First-principles data

| compound | space group | case | theory | remark | formation energy [eV] |
|---|---|---|---|---|---|
| WSSe | No. 6 | neutral S monovacancy (site 2 of 4), 24-atom supercell, referenced to the pure elements | LDA | - | 3.86 |
| KIBr6 | P-1 | neutral H interstitial, 24-atom cell, from the pure elements | PBEsol | - | 0.55 |
| NbMo7 | No. 166 | neutral Mo monovacancy (site 3 of 3), 32-atom simulation cell, Mo-rich chemical potentials | r2SCAN+SOC | doubtful: it includes the strain energy of another functional's geometry | 3.64 |
| LaSAt | No. 166 | neutral La self-interstitial, 24-atom supercell, referenced to the pure elements | HSE06+D3(BJ) | doubtful: it includes the strain energy of another functional's geometry | 0.97 |